Crystal; Space group; System; Method; Remark; ¹⁷O CQ [MHz]; Local spin population from Voronoi analysis [electrons]
wurtzite ZnO; P63mc; Cu on Zn's site next to a vacancy of Zn, charge +1, spin 2, about C1 symmetry, nucleus: O with 1 Cu at 1.82 Å and 2 Zn at 1.95 Å, 1.82 Å from the atom with the most spin; r2SCAN on HSE06 geometries; "the ground state is unsure; sensitive to the k-mesh"; -3.29; 0.379